Simulation summary

compound, symmetry, case, method, remark, result
K2IrF6, "P-3m1, no. 164", "neutral helium interstitial defect (He_{i}), 27-atom cell, from the pure elements", r²SCAN, doubtful, defect formation energy 0.8 eV
InGaSSe2, "R3m, no. 160", "2D slab, 3 layers", r²SCAN+rVV10, doubtful, work function 3.6 eV
BeP2, C2/c, -, vdW-DF3-opt1, doubtful: it includes the strain energy of another functional's geometry, energy of formation -0.4 eV/atom
Ru2Co, "P-3m1, no. 164", "(0001) surface plane, 18.9 Å film", LDA, -, net moment 0.2 μB/atom
UV2O6, "P-31m, no. 162", "gallium incorporated on the vanadium sublattice (Ga_{V}), 1 in 6", LDA+U, -, net spin moment of the cell 10 μB; largest spin moment on one atom 1.051 μB
RbO8, "P-1, no. 2", -, HSEsol, -, density of states within about 0.4 eV of the Fermi level 0.193 states/eV per atom
CrTi2ZrN4, "R3m, no. 160", -, BLYP, -, net moment 0.3 μB/atom
Hf4TiN4, "I4/m, no. 87", -, r²SCAN, -, lattice constant a 6.995 Å; lattice constant c 4.546 Å; density 12.21 g/cm³; mean distance to the nearest neighbour 2.168 Å; shortest distance between two atoms 2.164 Å
ScZrZn3, "Cmcm, no. 63", -, HSE06, doubtful: it includes the strain energy of another functional's geometry, energy of formation -0.3 eV/atom
Mg2Pt3Ga2, "R-3m, no. 166", -, r²SCAN+D3(BJ), -, density of states within about 0.4 eV of the Fermi level 0.221 states/eV per atom
Au6ZnGa, "C2/m, no. 12", -, HSE06, doubtful, density of states within about 0.4 eV of the Fermi level 0.213 states/eV per atom
Y3RuAl3Sn2, "P-62m, no. 189", "(10-10) surface plane, 12.4 Å film", r²SCAN+SOC, doubtful: it includes the strain energy of another functional's geometry, surface energy 1.1 J/m2